Simulation summary

r2SCAN meta-GGA run on Y₃RhGa₃Si₂ in P6̄2m finished: formation enthalpy = -0.86 eV atom⁻¹
SG4 run on TiPtAuAg in I4̄m2 finished: formation enthalpy = -0.40 eV atom⁻¹
r2SCAN meta-GGA run on Be2Zn2Te3S in Pm finished: formation enthalpy = -0.59 eV atom⁻¹
optB88-vdW run on KAgAsCl₆ in C2 finished: formation enthalpy = -1.05 eV atom⁻¹
r2SCAN meta-GGA run on MgCdHgS3 in P-4m2 finished: formation enthalpy = -0.90 eV atom⁻¹
DFT-LDA run on InAlGe2 in P4/mmm finished: formation enthalpy = 0.14 eV atom⁻¹
RPA@r2SCAN run on KYO2 in P63/mmc finished: formation enthalpy = -3.06 eV atom⁻¹
DFT (PBEsol) run on ZnHf4InC2 in P-6m2 finished: formation enthalpy = -0.67 eV atom⁻¹
r2SCAN meta-GGA run on TaAsO5 in P4/nmm finished: formation enthalpy = -2.21 eV atom⁻¹
HSE06 hybrid DFT run on Ca₃AuN in Pm3̄m finished: formation enthalpy = -0.70 eV atom⁻¹
DFT-LDA run on NaPtPS₂O₂ in Ima2 (remark: doubtful: it includes the strain energy of another functional's geometry) finished: formation enthalpy = -1.18 eV atom⁻¹
vdW-DF3-opt2 run on LaH2I in P-3m1 finished: formation enthalpy = -1.13 eV atom⁻¹
DFT-LDA run on Fe₅Al₃ in Im3̄m finished: formation enthalpy = -0.36 eV atom⁻¹
PET-OMat-S (machine-learned potential) run on SrLa₂Se₃ in P3̄m1 finished: formation enthalpy = -2.00 eV atom⁻¹
HSE06 hybrid DFT run on Zr₂PtAu in P4/mmm (remark: doubtful: it includes the strain energy of another functional's geometry) finished: formation enthalpy = -0.70 eV atom⁻¹
SCAN+rVV10 run on AgCu₅ in P4/mmm finished: formation enthalpy = 0.06 eV atom⁻¹